Computed values

| Compound | Symmetry | System | Functional | Remark | Result |
|---|---|---|---|---|---|
| aqueous Si(OSiH3)2(NH2)-OSiH3 + H3PO4 reaction (Si–O cleavage, silicon oxynitride cluster model) | - | 3 extra explicit H2O, [etchant] = 1 M, associative pathway | LC-ωPBE-D3(BJ)/SMD//B3LYP-D4 | this method missed its lab check; the change with temperature is unreliable; probably overstates the barrier, as another protonated group would leave first | log10 of the Eyring rate per bond in s⁻¹ (80 °C, 1 mol/L of etchant) 4.9; log10 of the Eyring rate per bond in s⁻¹ (160 °C, 1 mol/L of etchant) 4.8 |
| wurtzite GaN with Mg on 12.5% of the cation sites and compensating vacancies on 4.17% of the N sites | - | stress-free, one quasi-random Ga42Mg6N46 cell, single domain | DFT-r2SCAN | not checked against measurements | piezoelectric constant e33 0.98 C/m²; piezoelectric constant e31 -0.46 C/m²; piezoelectric constant e15 -0.32 C/m²; piezoelectric constant e31,f of a clamped film -0.74 C/m² |
| the gas-phase reaction Ge(OH)2 → Ge(OH) + OH | - | - | a collision-limit estimate on PBE0-D3(BJ) | not checked against measurements | log10 of an upper bound on the high-pressure rate constant in s⁻¹ (200 °C) -29.9; log10 of an upper bound on the high-pressure rate constant in s⁻¹ (300 °C) -21.6; log10 of an upper bound on the high-pressure rate constant in s⁻¹ (400 °C) -15.8 |
| 4H-SiC(0001), with one H on each top Si atom, after adsorbing 8.1 H per nm² | - | 0.98 nm² surface cell | r²SCAN+rVV10 | a rebuilt layer, which a real surface needn't reach; on the hexagonally stacked one of this polytype's two terraces | number of broken back bonds in the cell 8 |
| benzotriazole adsorbed on amorphous Si2N2O with 1.7 NH2, 3.4 OH and 3.4 NH per nm² | - | intact molecule, surface coverage 0.85 nm^-2 | rev-vdW-DF2//r²SCAN+rVV10 | not checked against measurements; one small patch, and a learned potential made the glass; the surface is metastable, as it has a lower form | adsorption energy (negative if bound) -1.04 eV |
| adsorbed cyclo-C(CC)CCCHCHCH on the (10-15) surface of ruthenium | - | - | RPBE//rev-vdW-DF2 | the same calculation in rev-vdW-DF2 missed its lab check | formation energy (against CH4(g) and H2(g)) 10.70 eV |
| low quartz (silicon(IV) oxide) | - | Ge–S complex (Ge_Si–S_O), defect charge of 0 | DFT-r2SCAN | such values missed their lab check | initial-state O 1s binding-energy shift from the perfect crystal (one atom 3.8 Å from the defect's centre, the lower in value of 2 sorts there) -0.09 eV; initial-state O 1s binding-energy shift from the perfect crystal (one atom 3.8 Å from the defect's centre, the higher in value of 2 sorts there) 0.00 eV; initial-state O 1s binding-energy shift from the perfect crystal (one atom 5.3 Å from the defect's centre) -0.09 eV |
| clean W(110) | - | reaction Zr(NMe2)4 → Zr(NMe2)3* + NMe2* (Zr(NMe2)4 = tetrakis(dimethylamido)zirconium), 1.13 nm² supercell | rev-vdW-DF2//r²SCAN+rVV10 | r2SCAN+rVV10 missed its lab check on barriers; a higher saddle may lie on the way; crowded by its periodic images | activation barrier (from the adsorbed state) 0.41 eV; transition-state energy (relative to the separated reactants) -3.16 eV |
| transfer of SiCl from adsorbed cyclo[CH(SiCl)CHCHCHCH] to the Ni-terminated (100) face of δ-Ni2Si (axis order b < a < c) to leave adsorbed Cp | - | - | optB88-vdW//rev-vdW-DF2 | not checked against measurements | reaction energy (each species adsorbed separately) 0.14 eV |
| the reaction Al(C2H5)Br2* → Al(C2H5)Br* + Br* on Al-terminated Al3Ta(110) | - | - | optB88-vdW//rev-vdW-DF2 | this method puts whole depositions too far uphill | reaction energy (each species adsorbed separately) 0.38 eV |
| 180° domain wall on the (11-20) plane in wurtzite Al0.833Sc0.083B0.083N | - | armchair IDB, one random alloy configuration, 240 sites | r²SCAN+rVV10 | - | lattice constant a (of a single domain) 3.102 Å; lattice constant c (of a single domain) 4.921 Å |
| Ru2Si | Pnma | isolated [001] nanowire with a diameter of 0.45 nm, made, 9 atoms/cell, cell formula Ru6Si3 | RPBE on rescaled r²SCAN geometries | not checked against measurements; partly reconstructed from the ideal cut | excess energy over the bulk crystal (0 K) 1.656 eV/atom; excess energy per nominal surface area (0 K) 2.24 J/m² |
| CH3Br adsorbed on Si-terminated NbSi2(10-12) | - | - | detailed balance with unit sticking on rev-vdW-DF2 | this method missed its lab check on binding energies | log10 of the desorption rate constant in s⁻¹ (200 °C) 10.4; log10 of the desorption rate constant in s⁻¹ (300 °C) 11.1; log10 of the desorption rate constant in s⁻¹ (400 °C) 11.6 |
| amorphous Al2O3 surface bearing 7.2 OH groups per nm² | - | reaction EtSH → SEt* + H* (by S-H scission; EtSH = ethanethiol), 1.11 nm² supercell | r²SCAN+rVV10 | not checked against measurements; one patch of a glass that a learned potential made; the slab has a lower form | reaction energy (from the separated reactants to the adsorbed products) -0.27 eV |
| dissociation of adsorbed SiH2N(CH3)2 into SiHN(CH3)2* and H* on Si-terminated NiSi2(111) | - | - | harmonic transition-state theory on RPBE//rev-vdW-DF2 | - | log10 of the forward rate constant in s⁻¹ (200 °C) 7.1; log10 of the forward rate constant in s⁻¹ (300 °C) 8.1; log10 of the forward rate constant in s⁻¹ (400 °C) 8.9; log10 of the backward rate constant in s⁻¹ (300 °C, per site at unit coverages) 6.6 |
| 3L-WS2 in the AbA-BcB-CbC configuration | - | stacking listed bottom to top, anions in uppercase | HSE06 on r²SCAN+rVV10 geometries | not checked against measurements | theoretical band gap 1.8 eV |
| low-density amorphous InGaZnO4 (5.24 g/cm³) | - | O atom (bonded to 2 In and 1 Ga; 2.98 Å from the defect) at an O vacancy holding one H (charge +1; as H on metal; the missing O was bonded to 2 Ga and 1 Zn; nearest metals Ga at 1.8 Å, Ga at 2.1 Å, Zn at 2.7 Å, In at 3.6 Å and In at 3.9 Å) | DFT-r2SCAN | not checked against measurements; a learned potential made the glass; without the cell's charged background, about 0.2 eV higher per unit of positive charge; with the core hole its sign may differ | initial-state O 1s binding-energy shift (relative to its element's mean in the defect-free film) 0.02 eV; initial-state O 1s binding-energy shift (relative to the same atom without the defect) -0.01 eV |
| a free-standing (001) film of 2 cation layers cut from tetragonal (P42/nmc) ZrO2 | - | indexed on a 3.6 × 3.6 × 5.2 Å cell, with 2 H2O taken up on each face per 26 Å² cell | r²SCAN+rVV10 | not checked against measurements; the film left that phase as it relaxed, and what it became depends on the search | change from the bulk in the spacing between cation layers 1 and 2 (counted from the surface, mean of both faces) -2.1 % |
| baddeleyite-type hafnium(IV) oxide | - | In at the Hf position (In_Hf), M_tot = 2 μ_B at q = +1, M_tot = 1 μ_B at q = 0 | DFT-HSE06 | the same atoms are lower as another defect; such values missed their lab check | effective phonon energy (charge +1, along the +1/0 configuration coordinate) 25 meV; relaxation energy (charge 0, from the geometry of charge +1) 1.18 eV; Huang Rhys factor (charge 0, from the geometry of charge +1) 35; effective phonon energy (charge 0, along the +1/0 configuration coordinate) 28 meV; emission width at 0 K (electron capture at charge +1) 0.50 eV |
| amorphous indium-zinc oxide (1:5 In:Zn) | - | O atom (of a hydroxyl; neighbours Zn at 2.00 Å (which has 5 O), Zn at 2.00 Å (4 O), Zn at 2.02 Å (4 O); H at 1.022 Å; 1.02 Å from the defect) at interstitial H (charge +1; as a hydroxyl; nearest metals Zn at 2.4 Å, Zn at 2.4 Å, Zn at 2.4 Å, Zn at 2.5 Å and Zn at 2.5 Å) | LAK ΔSCF on r²SCAN geometries | a learned potential made the glass; without the cell's charged background, about 0.2 eV higher per unit of positive charge | core-level O 1s binding-energy shift (relative to its element's mean in the defect-free film) 1.50 eV |
| dissociation of adsorbed NiI into adsorbed Ni and adsorbed I on Al/Ni-terminated NiAl(110) | - | - | harmonic transition-state theory on optB88-vdW//rev-vdW-DF2 | the same calculation in rev-vdW-DF2 missed its lab check on barriers | log10 of the forward rate constant in s⁻¹ (200 °C) 7.9; log10 of the forward rate constant in s⁻¹ (300 °C) 8.7; log10 of the forward rate constant in s⁻¹ (400 °C) 9.2; log10 of the backward rate constant in s⁻¹ (300 °C, per site at unit coverages) 10.6 |
| reaction Hf(N(CH3)2)2(NH2)* → Hf(HN(CH3)2)(N(CH3)2)(NH)* on Hf/N-terminated HfN(100) | - | - | rev-vdW-DF2 | this method puts whole depositions too far uphill; the program warned about an electronic state | reaction energy (each species adsorbed separately) 0.47 eV |
| gaseous SiCpF3 | - | name: (cyclopentadienyl)trifluorosilane | ωB97M-V without VV10//ωB97X-D3(BJ) | - | dipole moment 2.18 D |
| free-standing single layer of 1T-SnS2 with one adsorbed tin atom | - | - | DFT-HSE06 | - | highest stable charge 2 e; lowest stable charge 0.00 e |
| wurtzite GaN co-doped with Li (2.08% of cation sites) and Ti (4.17% of cation sites) | - | no applied stress, one SQS realization with cell contents Ga45Ti2LiN48 | DFT-HSE06 | not checked against measurements | longitudinal sound speed along c at open circuit 8.00 km/s |
| amorphous 1:3:2 indium-gallium-zinc oxide | - | In atom (with a share of the trapped electrons; neighbours O at 2.27, 2.31, 2.38 and 2.49 Å; nearest metal Ga at 2.88 Å; 3.28 Å from the defect) at an O vacancy holding one H (charge -1; as H on metal; the missing O was bonded to 3 Ga and 1 Zn; nearest metals Ga at 2.0 Å, Ga at 2.2 Å, Ga at 2.4 Å, Zn at 2.4 Å and Ga at 3.0 Å) | r²SCAN ΔSCF | not checked against measurements; a learned potential made the glass; it may ionize in a larger cell; metals trap two of the electrons, and in HSE06 such forms are almost never as stable as charge +1; includes a lasting rearrangement of the glass; without the cell's charged background, about 0.2 eV higher per unit of positive charge | core-level In 3d binding-energy shift (relative to its element's mean in the defect-free film) -0.77 eV |
| Ir | Fm-3m | Cr on Ir's site | PBEsol + defect scattering theory | spin-orbit coupling would change it; it's magnetic in only some functionals | residual resistivity in the dilute limit 1.26 μΩ cm per at.% |
| interstitial C near the interface of SiO2 on the polar faces of 4H-SiC | - | 0.7 Å into the 4H-SiC from interface 2, the C face, (000-1), of 4H-SiC against SiO2, bonded to 1 C + 3 Si at charge +2, bonded to 1 C + 1 H + 2 Si at charge -2 | HISS | one site in one model; the defect moves or rebonds away from this site; its depth differs with its charge; the same calculation in HSE06 missed its lab check | effective correlation energy U (charge 0) 1.24 eV; effective correlation energy U (charge -1) 1.42 eV |
| Li4La3Ge4 | Immm | structure optimized with r2SCAN, axes chosen so that c > b > a | LAK | - | ballistic conductance per area (across the (111) plane) 0.240 ×10¹⁵ S/m² |
| amorphous Ga2O3 (a-Ga2O3) | - | Ga atom (bonded to 6 O; to 5 O without the defect; 3.97 Å from the defect) at an O vacancy (charge 0; the missing O was bonded to 3 Ga; nearest metals Ga at 1.7 Å, Ga at 1.9 Å, Ga at 3.1 Å, Ga at 3.2 Å and Ga at 3.7 Å) | HSE06 on r²SCAN geometries | such values missed their lab check; a learned potential made the glass; includes a lasting rearrangement of the glass | quadrupole coupling C_Q of ⁷¹Ga 13.2 MHz |
| isolated Cu adatom on Au(111) | - | - | r²SCAN+rVV10 | - | distance to the nearest Au atom (at the easiest hop's saddle) 2.44 Å; height above the clean surface's outermost atom (at the easiest hop's saddle) 1.72 Å; Bader charge (at the easiest hop's saddle) 0.31 e; magnitude of its Hirshfeld spin moment (at the easiest hop's saddle) 0.00 μB |
| *MoCl4 + *SiH3 → *MoCl3 + *SiH3Cl on Si-terminated tetragonal-phase MoSi2(112) | - | - | RPBE//rev-vdW-DF2 | this method puts whole depositions too far uphill | reaction energy (each species adsorbed separately) -1.07 eV |